Computed values

r²SCAN predicts that F<sub>12</sub>Pd<sub>4</sub>Rb<sub>3</sub> [No. 229] has a formation energy from the elements of -2.0 eV atom⁻¹. r2SCAN+rVV10 gives AgBSe<sub>2</sub> [No. 9] a formation energy from the elements of -0.1 eV atom⁻¹. r2SCAN+rVV10 predicts that Bi<sub>2</sub>Sc<sub>3</sub>Te [No. 194] has a formation energy from the elements of -1.0 eV atom⁻¹. r²SCAN gives LuRe2 [P63/mmc] a formation energy from the elements of -0.3 eV atom⁻¹. r²SCAN predicts that Y4PtCd [F-43m] has a formation energy from the elements of -0.7 eV atom⁻¹. r2SCAN+rVV10 predicts that RbScF4 [Cmcm] has a formation energy from the elements of -3.9 eV atom⁻¹. r²SCAN gives B<sub>2</sub>Ir<sub>5</sub>Sc<sub>2</sub>V [No. 127] a formation energy from the elements of -0.9 eV atom⁻¹. r2SCAN+rVV10 predicts that Al<sub>2</sub>S<sub>3</sub> [No. 167] has a formation energy from the elements of -1.2 eV atom⁻¹. As measured, Al2S3 (P61) has a formation enthalpy of -172.9 kcal/mol (298 K, combustion microbomb calorimetry). r2SCAN+rVV10 predicts that Cs2Pd2Sn [R-3m] has a formation energy from the elements of -0.3 eV atom⁻¹. r²SCAN predicts that HScSi [No. 63] has a formation energy from the elements of -0.6 eV atom⁻¹. r²SCAN gives N<sub>2</sub>SeTh<sub>2</sub> [No. 164] a formation energy from the elements of -2.2 eV atom⁻¹. r²SCAN gives CdS<sub>4</sub>Sc<sub>8</sub> [No. 87] a formation energy from the elements of -1.3 eV atom⁻¹. r²SCAN gives Co5GaB2 [Immm] a formation energy from the elements of -0.1 eV atom⁻¹. r²SCAN predicts that Ag<sub>2</sub>GeMgO<sub>4</sub> [No. 82] has a formation energy from the elements of -1.5 eV atom⁻¹. r²SCAN predicts that S<sub>2</sub>Sc<sub>2</sub>Se [No. 70] has a formation energy from the elements of -2.1 eV atom⁻¹. r2SCAN+rVV10 gives CuGaSnS4 [Imma] a formation energy from the elements of -0.6 eV atom⁻¹.